DFT results

lone H2O molecule on free-standing 2D h-BN with a tetravacancy of one N and its three neighbours, the pore rim of 6 atoms each carrying one H, in the van der Waals well
functional: r2SCAN+rVV10
minimum molecule–sheet distance d(H_mol–N_sheet): 2.45 Å
longest O-H bond length in the molecule: 0.969 Å
maximum atomic displacement in the sheet: 0.24 Å
total magnetization: 0.00 Bohr magnetons